DFT results

Crystal	Space group	Case	Theory	Remark	Result
Sc2Rh5AlB2	P4/mbm	neutral Sc vacancy, 40-atom cell, from the pure elements	SG4	doubtful: it includes the strain energy of another functional's geometry	formation enthalpy 4.40 eV
Fe3 Ge2 La1	P6$_3$/mmc	substitutional Ga impurity at the Ge site, 1-in-12 replacement	HSE	-	average DOS within approximately ±0.4 eV of the Fermi level 0.423 states/eV per atom; near-E$_F$ spin polarization -18.69 %; total spin moment m$_s$ of the cell 44.36 μ_B; largest on-site spin moment 2.965 μ_B